Calculations on the CH3C overlayer on NiSi(010) (mixed Ni/Si termination, b < a < c) (slab cell with a surface area of 1.16 nm²) with r2SCAN+rVV10//rev-vdW-DF2 (remark: not checked against measurements; the surface itself rearranges; at best metastable in rev-vdW-DF2) yield an average formation energy per adsorbed species at 9.5 per square nanometre, relative to CH4 and H2 in the gas phase of 2.44 eV.
Calculations on the reaction O-[C4H12NSi]* + AlMe2(OiPr) → O-AlMe(OiPr)* + [C4H12NSi]Me (AlMe2(OiPr) = isopropoxodimethylaluminium) at a full inhibitor layer of bis(dimethylamino)dimethylsilane (bound by SiMe2(NMe2)2 + H* → SiC4H12N* + C2H7N; 1.8 per nm²), less one molecule per cell, on amorphous Al2O3 with 7.2 OH/nm² (lateral cell area 1.11 nm², under 10 Pa of gas) with transition-state theory on r2SCAN+rVV10 (remark: not checked against measurements; from a constrained structure, not a true saddle; one patch of a glass that a learned potential made; other bonds change too; the slab has a lower form; with estimated vibrations) yield a lg(A/s⁻¹) for the forward reaction of the adsorbed reactant, T = 250 °C of 13.1 and a base-10 logarithm of the unimolecular rate constant from the adsorbed state in s⁻¹ at 250 °C of -3.3.
With ωB97X-D3(BJ), we obtain for gaseous Mg(SiH3)2 (name: bis(silyl)magnesium) a ZPVE of 1.311 eV.
With optB88-vdW on rev-vdW-DF2 geometries, we obtain for an ordered monolayer of the phosphonic acid C4H11O3P (R-PO(OH)2 → RPO3* + H2, R = butyl) on bare TiN(100) (3.74 molecules per nm², 1 per cell) (remark: not checked against measurements; noisy by about 0.05 eV) a surface work function prior to functionalisation of 3.20 eV.
With DD-PBE0 on HSE06 geometries, we obtain for Ga_Sn in rutile SnO2 (charge 0, spin 1/2, about C2v symmetry, nucleus: Ga with 6 O at 1.90 to 2.20 Å, part of the defect, 2.2 Å from the atom with the most spin) (remark: the isotropic part lacks core polarization) a ⁶⁹Ga isotropic hyperfine coupling of -26.2 MHz and an axial hyperfine coupling constant b of ⁶⁹Ga (with A∥ = a + 2b) of 0.15 MHz.
Calculations on C on Si's site next to O on C's site in 4H-SiC in P63mc (4H polytype, charge 0, on the Si site with 4 C at 1.88 to 1.89 Å and the C site with 4 Si at 1.88 to 1.90 Å) with DFT-r2SCAN yield a QTAIM charge of a single C atom 1.5 Å away from the defect centre of -0.28 e, a mean Bader charge per atom for 3 C atoms lying 2.1 Å from the defect center of -2.06 e, a mean Bader charge per atom for 3 Si atoms lying 2.6 Å from the defect center of 2.80 e, a mean Bader charge per atom for 3 Si atoms lying 3.7 Å from the defect center of 2.73 e, a mean Bader charge per atom for 2 C atoms lying 3.8 Å from the defect center of -2.74 e and a mean Bader charge per atom for 2 C atoms lying 4.1 Å from the defect center of -2.74 e.
Calculations on the reaction Ru(MeCp)2* + O* → Ru(MeCp)* + cyclo[C(CH3)(O)CHCHCHCH]* on Ru(0001) with optB88-vdW//rev-vdW-DF2 (remark: this method puts whole depositions too far uphill) yield a ΔE_r (each adsorbed species calculated separately) of -0.84 eV.
Calculations on Pt_i in α-quartz SiO2 (charge +1, spin 1/2, about C2 symmetry, nucleus: O with 2 Si at 1.61 to 1.63 Å, 2.67 Å from the atom with the most spin, mean of 2 alike) with DD-PBE0 on HSE06 geometries yield a ¹⁷O hyperfine coupling (A_xx + A_yy + A_zz)/3 of -20.7 MHz, a ¹⁷O anisotropic HFCC A_aniso (A∥ = A_iso + 2A_aniso) of -2.76 MHz, a ¹⁷O NQCC of -5.70 MHz and a local spin population from Voronoi analysis of 0.020 electrons.